Computed values

bilayer of LiC5N2H3O4(H2O) by r²SCAN+rVV10 (remark: this method failed a lab check: normal stiffness) -> interfacial normal stiffness 81.4 GPa/nm
Mg2Ir5AlP2 in P4/mbm, tetragonal by r2SCAN meta-GGA -> daylight transmission at 10 nm thickness 31 %